Calculated properties

Compound  Space group  System  Functional  Tr(κ$_L$)/3 at 300 K [W/m·K]  κ$_{lat}$ ⊥ c at 300 K [W/m·K]  c-axis lattice thermal conductivity at 300 K [W/m·K]  Directionally averaged lattice thermal conductivity at 300 K without isotope scattering [W/m·K]  measured
GaAlAs2  P3m1  +1% biaxial strain in the (0001) plane  PET-MAD-S 1.6 (machine-learned potential)  40.51  43.47  34.60  41.36  unstrained Al0.5Ga0.5As (alloy, F-43m): thermal conductivity = 11 W/(m K) (alloy)
AgAlSe2  P-4m2  -1.5% biaxial strain in the (001) plane  PET-OMAD-S (machine-learned potential)  1.505  1.737  1.040  1.512  -